Calculated properties

At the detailed balance with unit sticking on r²SCAN+rVV10//rev-vdW-DF2 level, Al(CH3)2Cl/CoAl(110) with mixed Al/Co termination (remark: the same calculation in rev-vdW-DF2 missed its lab check on binding energies; some starts fell apart, so it may be short-lived; the slab's lower magnetic state isn't used) shows a log10 k_des(200 °C) in s⁻¹ of -0.4, a log10 k_des(300 °C) in s⁻¹ of 2.7 and a log10 k_des(400 °C) in s⁻¹ of 4.8.
At the detailed balance with unit sticking on r²SCAN+rVV10//rev-vdW-DF2 level, Al(CH3CH(CH2)CH3)F2 adsorbed at the Al/Ir-terminated (110) face of IrAl (remark: the same calculation in rev-vdW-DF2 missed its lab check on binding energies) shows a log10 k_des(200 °C) in s⁻¹ of -7.3, a log10 k_des(300 °C) in s⁻¹ of -2.8 and a log10 k_des(400 °C) in s⁻¹ of 0.3.